{"compound": "NbW2S5Te", "space_group": "Cm", "system": "sheet, 1 layer", "method": "r2SCAN+D3(BJ)", "remark": "doubtful", "work function [eV]": 5.3}
{"compound": "(11-20)-oriented hexagonal HfAgZn surface", "space_group": "P-6m2", "system": "6.8 Å slab", "method": "DFT (PBEsol)", "work function [eV]": 4.5}
{"compound": "(10-10)-oriented hexagonal Ag₃Te surface", "space_group": "P6₃/mmc", "system": "10.7 Å slab", "method": "DFT (PBEsol)", "work function [eV]": 4.5}
{"compound": "Ca2PdIn", "space_group": "P4/mmm", "system": "(110) surface, 9.9 Å film", "method": "DFT (PBEsol)", "work function [eV]": 3.1}
{"compound": "(101)-oriented tetragonal NbRh surface", "space_group": "P4/mmm", "system": "11.4 Å slab", "method": "DFT-LDA", "remark": "doubtful: the cells may differ in a second way, such as a distortion that only some of them made, so their differences needn't come from the stated change", "work function [eV]": 4.5}
{"compound": "(101)-oriented tetragonal Ga₆Sn surface", "space_group": "P4/nbm", "system": "7.1 Å slab", "method": "r2SCAN meta-GGA", "work function [eV]": 4.1}
{"compound": "(100)-oriented tetragonal TiTaMn surface", "space_group": "I4mm", "system": "10.6 Å slab", "method": "DFT (PBEsol)", "work function [eV]": 3.9}
{"compound": "Sr₂Pd₂Bi₃", "system": "thin (100)-oriented layer, with a thickness of about 11 Å, orientation given in the ordered crystal's own axes", "method": "DFT-LDA", "work function [eV]": 2.9}